Compound  Space group  System  Method  Remark  Result
V2Se3  C2/m  +1.6% uniaxial strain along [010], other dimensions held  rVV10  -  strain energy 2.526 meV/atom; uniaxial stress σ (positive in tension) 2.465 GPa
Y5NiSe4  I4/m  +2.4% biaxial strain in the (001) plane  MACE-MPA-0 (machine-learned potential)  -  strain energy 11.58 meV/atom; mean in-plane stress (negative in compression) 2.942 GPa
CdPb4S4Se  R3m  +2.25% uniaxial strain along [11-20]  SevenNet-0 (machine-learned potential)  -  strain energy 1.553 meV/atom; uniaxial stress σ (positive in tension) 0.839 GPa
ordered Hf0.5Zr0.5Se5  Amm2  -1.2% biaxial strain in the (001) plane  PET-OMat-S+D3(BJ) (machine-learned potential)  -  strain energy 2.472 meV/atom; mean in-plane stress (negative in compression) -1.352 GPa
MnAg3  P4/mmm  +1.2% shear strain between [110] and [001]  PET-OMat-S (machine-learned potential)  -  strain energy 0.331 meV/atom; shearing stress 0.505 GPa
YWO4  Cmmm  -1.5% biaxial strain in the (010) plane  DFT-LDA  doubtful  strain energy 10.14 meV/atom
ordered Zr0.5Hf0.5SeTe  P2/m  +3% uniaxial strain along [100]  rev-vdW-DF2  -  strain energy 2.411 meV/atom; uniaxial stress σ (positive in tension) 0.836 GPa
HfO2  P42/nmc  +0.8% uniaxial strain along [110]  PET-OMat-S (machine-learned potential)  -  strain energy 0.944 meV/atom; uniaxial stress σ (positive in tension) 3.356 GPa